Simulation summary

Within MACE-MPA-0 (machine-learned potential), In3AlAs4 (Cm) (P1 order with 46% unlike pairs) is found to have a ΔE_f of -0.3 eV atom⁻¹.

Within r2SCAN+D3(BJ)-ATM, Ca2YO3 (P-3m1) is found to have a ΔE_f of -3.2 eV atom⁻¹.